Q: What does r2SCAN give for cubic ZrOS?
A: The modulus of rigidity (Hill average) is 58.45 GPa, the E_Hill is 154.3 GPa, the elastic tensor component C11 is 216.8 GPa, the elastic tensor component C12 is 105.8 GPa and the elastic tensor component C44 is 60.47 GPa.